Computed values

ωB97M-V//ωB97X-D3(BJ) predicts that the gas-phase dissociation AlCpCl⁻ (rearranged) → AlCp + Cl⁻ (remark: not checked against measurements) has a dissociation energy (T = 0 K) of 1.00 eV. rev-vdW-DF2 on r²SCAN+rVV10 geometries gives the reaction Si-H + H2O → Si-OH + H2 of one molecule with one Si-H bond in hydrogenated amorphous silicon, with 10% H (modelled as H12Si108) (mean over 3 typical bonds) (remark: barely checked against measurements; a learned potential made the glass; some cells of the glass have a lower form; probably about 0.2 eV too low, to judge by coupled cluster on molecules) an E_TS (vs. free gas + empty glass) of 1.48 eV. r2SCAN meta-GGA gives an H atom (neighbours Ga at 1.69 Å (which has 3 O), Ga at 1.76 Å (3 O); nearest O at 2.67 and 2.78 Å) at an O vacancy holding two H (charge +2; as one H on metal and a hydroxyl; the missing O was bonded to 2 Ga and 1 Zn; nearest metals Ga at 1.8 Å, Ga at 1.9 Å, Zn at 2.3 Å, Zn at 2.7 Å and Zn at 3.6 Å) in amorphous Ga-Zn-O with Ga:Zn = 1:2 (remark: such values missed their lab check, which had only other elements; a learned potential made the glass) a ²H QCC (C_Q) of 0.068 MHz and an EFG tensor asymmetry of 0.36. ωB97M-V/SMD//B3LYP-D4 with 12 explicit outer waters gives the complexation reaction [TaF3(OH)2(H2O)] + HF ⇌ [TaF4(OH)(H2O)] + H2O in aqueous medium (remark: not checked against measurements, and ωB97M-V/SMD's mean absolute error on binding constants is 1.8 log units) a log K_eq at 25 °C of 4.7 and a Δ_rG° at 25 °C of -27.0 kJ/mol. PBEsol ΔSCF on r²SCAN+rVV10 geometries gives a C atom (bonded to 3 H and C; 1.8 Å below the adsorbate-free surface's top heavy atom) of intact adsorbed Hf(MeCp)2Me(OMe) on dried amorphous SiO2, with strained, exposed Si and 1.4 free OH per nm² (coverage 0.69 per nm²) (remark: not checked against measurements; one small patch, and a learned potential made the glass; the surface is metastable, as it has a lower form) a core-level C 1s binding-energy shift (relative to C bonded to 3 H and C in gaseous Hf(MeCp)2Me(OMe)) of -0.69 eV. rev-vdW-DF2 gives SiI2OC(CH3)(CHC(CH3)(O)) adsorbed on Si-terminated NiSi2(111) a closest O(ads)–Si(surf) contact of 1.69 Å, a closest C(ads)–Si(surf) contact of 2.00 Å, a shortest Si(adsorbate)–Si(surface) bond length of 2.36 Å, a longest C-C bond length in the adsorbate of 1.53 Å, a r_max(C–O), adsorbate-internal bonds of 1.46 Å and an O-Si bond length of the adsorbed species of 1.65 Å. r²SCAN on r²SCAN+rVV10 geometries predicts that intact adsorbed H2S on clean (110) surface of RuAl (coverage 1.00 × 10¹⁴ cm⁻²) (remark: at best metastable, as a reacted form is lower) has a WF after adsorption of 4.15 eV. ωB97M-V//r²SCAN+rVV10 predicts that gaseous InI3 (remark: only r2SCAN+rVV10 has a lab check's verdict) has a dimerization energy per dimer, negative if bound of -1.07 eV.